When Fe6Co (space group R-3m) is calculated with HSE06, the average DOS within approximately ±0.2 eV of the Fermi level is 0.435 states/eV per atom, the near-EF spin polarization is -57.81 % and the maximum site-projected spin moment is 3.013 μB.